Simulation summary

Q: What does r2SCAN+D3(BJ) give for a sheet of BiSb2GaTe6 in Cm, #8 (2 layers)?
A: The cleaving energy is 0.3 J m-2.

Task: estimate the r2SCAN+D3(BJ) result for a sheet of Sb2SSe2 in R3m, #160 (1 layer).
Answer: cleaving energy 0.3 J m-2